Calculated properties

the (001) CaI2 surface (space group Pnnm, #58) (9.1 Å slab) was studied in GGA-PBEsol, where its specific surface energy equals 0.27 J m-2. A neutral gallium antisite on the aluminum site in ordered Ga0.5Al0.5P (space group R3m, #160) (28-site supercell, all Δμ = 0 relative to the elemental phases) was studied in PET-OMat-S (machine-learned potential), where its formation energy E_f equals 0.42 eV. Within LDA, the (010) ZrP2 surface (space group Pnma, #62) (3.5 Å slab) (remark: doubtful) is found to have a mean density of states in a window of roughly ±0.2 eV centred on E_F of 0.308 states/eV per atom. the (001) RuPt4 surface (space group Immm, #71) (13.8 Å slab) was studied in GGA-PBEsol, where its mean density of states in a window of roughly ±0.2 eV centred on E_F equals 1.126 states/eV per atom.